Computed values

amorphous Ga-Zn-O with Ga:Zn = 2:1, O atom (bonded to 1 Ga and 3 Zn; 3.10 Å from the defect) at an O vacancy holding two H (charge +2; as one H on metal and a hydroxyl; the missing O was bonded to 2 Ga and 1 Zn; nearest metals Ga at 1.8 Å, Ga at 1.9 Å, Zn at 3.2 Å, Ga at 3.4 Å and Ga at 3.5 Å) | LAK on r2SCAN geometries (remark: such values missed their lab check; a learned potential made the glass) | quadrupole coupling C_Q of ¹⁷O: 3.31 MHz
amorphous In-Ga-O with In:Ga = 3:1, O atom (bonded to 4 In at 2.15 to 2.20 Å), defect-free, quenched sample 8 | HSE06 on r2SCAN geometries (remark: such values missed their lab check; a learned potential made the glass) | quadrupole coupling C_Q of ¹⁷O: 1.29 MHz
amorphous In-Ga-Zn oxide (In:Ga:Zn = 1:4:1), O atom (bonded to 1 In, 1 Ga and 1 Zn; 2.87 Å from the defect) at interstitial H (charge -1; as H on metal; nearest metals Ga at 1.7 Å, Ga at 1.8 Å, Ga at 2.7 Å, Ga at 2.9 Å and Zn at 3.2 Å) | HSE06 on r2SCAN geometries (remark: such values missed their lab check; a learned potential made the glass; usually not the lowest form at this charge) | quadrupole coupling C_Q of ¹⁷O: 5.31 MHz
amorphous In-Ga-Zn oxide (In:Ga:Zn = 1:3:6), O atom (bonded to 3 Zn; 3.21 Å from the defect) at an O vacancy holding two H (charge 0; as two H on metals; the missing O was bonded to 2 Ga and 1 Zn; nearest metals Ga at 1.8 Å, Ga at 1.9 Å, Zn at 2.5 Å, Ga at 2.6 Å and Zn at 3.2 Å) | LAK on r2SCAN geometries (remark: such values missed their lab check; a learned potential made the glass) | quadrupole coupling C_Q of ¹⁷O: 3.93 MHz
amorphous In-Ga-O with In:Ga = 1:2, O atom (bonded to 1 In and 2 Ga; 2.58 Å from the defect) at an O vacancy with one H 2.3 Å away (charge -1; as H on metal; the missing O was bonded to 1 In and 3 Ga; the metals nearest to the vacant site are Ga at 1.6 Å, Ga at 1.7 Å, Ga at 2.3 Å, In at 2.7 Å and Ga at 3.3 Å) | DFT-r2SCAN (remark: such values missed their lab check; a learned potential made the glass; metals trap two of the electrons, and in HSE06 such forms are almost never as stable as charge +1) | quadrupole coupling C_Q of ¹⁷O: 4.77 MHz | field-gradient asymmetry η: 0.58
a-InGaZnO (In:Ga:Zn = 3:1:2), O atom (bonded to 1 In, 1 Ga and 2 Zn; 2.91 Å from the defect) at interstitial H (charge -1; as a hydroxyl; nearest metals Ga at 2.4 Å, Ga at 2.5 Å, In at 2.6 Å, In at 2.7 Å and Zn at 3.2 Å) | DFT-r2SCAN (remark: such values missed their lab check; a learned potential made the glass; it may ionize in a larger cell; metals trap two of the electrons, and in HSE06 such forms are almost never as stable as charge +1; the sign means little, as η is near 1) | quadrupole coupling C_Q of ¹⁷O: -3.39 MHz | field-gradient asymmetry η: 0.99
amorphous In2O3, O atom (bonded to 4 In; 3.89 Å from the defect) at interstitial H (charge +1; as a hydroxyl; nearest metals In at 2.6 Å, In at 2.6 Å, In at 2.6 Å, In at 2.7 Å and In at 2.8 Å) | LAK on r2SCAN geometries (remark: such values missed their lab check; a learned potential made the glass) | quadrupole coupling C_Q of ¹⁷O: 1.87 MHz
a-InGaZnO (In:Ga:Zn = 4:1:1), O atom (bonded to 4 In; 3.43 Å from the defect) at an O vacancy with one H 3.2 Å away (charge -1; as H on metal; the missing O was bonded to 2 In, 1 Ga and 1 Zn; the metals nearest to the vacant site are Ga at 1.5 Å, In at 1.9 Å, In at 2.1 Å, Ga at 3.7 Å and In at 3.8 Å) | DFT-r2SCAN (remark: such values missed their lab check; a learned potential made the glass; it may ionize in a larger cell; metals trap two of the electrons, and in HSE06 such forms are almost never as stable as charge +1; includes a lasting rearrangement of the glass) | quadrupole coupling C_Q of ¹⁷O: -2.44 MHz | field-gradient asymmetry η: 0.25